First-principles data

compound  system  functional  remark  ¹⁷O C_Q [MHz]
low-density a-InGaZnO4 (ρ = 5.53 g/cm³)  O atom (bonded to 1 In, 1 Ga and 2 Zn; 3.21 Å from the defect) at an O vacancy holding one H (charge +1; as H on metal; the missing O was bonded to 3 Ga and 1 Zn; nearest metals Ga at 2.1 Å, Zn at 2.2 Å, Ga at 2.4 Å, Ga at 2.5 Å and Ga at 3.1 Å)  HSE06 on r2SCAN geometries  such values missed their lab check; a learned potential made the glass; the structure isn't a minimum in HSE06  2.10